Formula & System & Functional & Remark & Result \\
\hline
3C-gallium phosphide & (Cd$_{Ga}$–V$_{Ga}$) defect complex, in its lowest form at each charge & DFT-r2SCAN & the pair may not be bound; not checked against measurements & min eig(P$_{ij}$), elastic dipole tensor, q = -3, E$_F$ − E$_{VBM}$ = 0 (positive for expansion) -9.1 eV; intermediate principal double-force moment of the defect (elastic dipole, positive = expansive), charge -3, Fermi level at the top of the valence band 1.0 eV; elastic dipole tensor, max. principal value (q = -3, E$_F$ at VBM, > 0 for expansion) 1.4 eV \\
a-InZnO (In:Zn = 1:5) & In atom (bonded to 5 O at 2.08 to 2.28 Å), defect-free, quenched sample 3 & r2SCAN with semicore states & such values missed their lab check, which had only other elements; a learned potential made the glass & ¹¹⁵In nuclear quadrupole coupling constant (C_Q) 388 MHz \\
amorphous silicon nitride with excess silicon and 13 at.% incorporated H (SiN:H, simulated as Si$_{52}$N$_{56}$H$_{16}$) & one N2 molecule, at one cell's lowest site, centred 2.36 Å from the nearest atom of the undisturbed glass, closest contact N to H 2.46 Å & PBE0-D3(BJ) on r2SCAN+rVV10 geometries & not checked against measurements; the glass is a bond-switching model; for the intact gas, which may also react with the glass & solution energy E$_{sol}$ (gas-phase reference, negative = bound) -0.18 eV \\
gaseous AlEtCl2 & name: dichloro(ethyl)aluminium & G0W0@ωB97X-D3(BJ)//ωB97X-D3(BJ) & not checked against measurements & BE of occupied level 8 (levels counted from the highest, degeneracies grouped) 14.7 eV; BE of occupied level 9 (levels counted from the highest, degeneracies grouped) 15.5 eV; BE of occupied level 10 (levels counted from the highest, degeneracies grouped) 15.7 eV; BE of occupied level 11 (levels counted from the highest, degeneracies grouped) 20.6 eV; BE of occupied level 12 (levels counted from the highest, degeneracies grouped) 24.3 eV; BE of occupied level 13 (levels counted from the highest, degeneracies grouped) 25.0 eV \\
reaction 1/2 [Cu(Me-amd)]2(g) + 1/8 O2(g) → Cu(s) + 3/4 HMe-amd(g) + 1/4 CH3NC(CH3)NCO(g) & HMe-amd: N,N'-dimethylacetamidine, Me-amd: N,N'-dimethylacetamidinate & RPBE//rev-vdW-DF2 & this method missed its lab check, putting depositions too far uphill & electronic reaction energy ΔE$_r$ -0.81 eV; ΔG$_{rxn}$ (200 °C, each gas at 1 bar) -1.20 eV; ΔG$_{rxn}$ (300 °C, each gas at 1 bar) -1.28 eV; ΔG$_{rxn}$ (400 °C, each gas at 1 bar) -1.36 eV \\
the reaction Al(CH3)3* → Al(CH3)2* + CH3* on Al/Co-terminated CoAl(110) precovered with 3.3 PF3 per nm² & 0.91 nm² cell & rev-vdW-DF2 & this method missed its lab check on clean surfaces' barriers; it may split as it lands; no saddle, as the path falls straight to the products; DFT didn't follow the whole path & proposed-path barrier height above the adsorbed initial state 0.19 eV \\
freestanding Hf$_{0.5}$Zr$_{0.5}$O$_2$ membrane with (001) faces and 6 cation layers, derived from the polar oIII polymorph (Pca2_1) & polar axis c, Hf and Zr in alternate planes, 1×2 cell, with 2 × (OH⁻ added on the positive face and H⁺ added on the negative face), doped with 2 Ga for Hf and 1 O vacancy per 53 Å² cell, dopants in the outermost cation layer at the polarization's negative face & LDA on r2SCAN+rVV10 geometries & not checked against measurements; includes a lasting rearrangement of the host & dopant solution energy per Ga atom, β-Ga$_2$O$_3$ consumed and monoclinic HfO$_2$ released -0.145 eV per Ga \\
sublimation V2(OiPr)8(s) → V2(OiPr)8(g) & molecular crystal, space group P-1, 1 formula unit per primitive cell & rev-vdW-DF2 & this method missed its lab check on differences between like compounds; this functional's sublimation energies depend on the pseudopotentials & electronic energy change on sublimation (no vibrational terms) 148.7 kJ mol⁻¹; molar enthalpy of sublimation at T = 298 K 146.2 kJ mol⁻¹; crystal dissociation energy into unrelaxed monomers 153.8 kJ mol⁻¹; molecular relaxation energy (gas-phase minimum minus isolated molecule at its crystal geometry) -5.1 kJ mol⁻¹ \\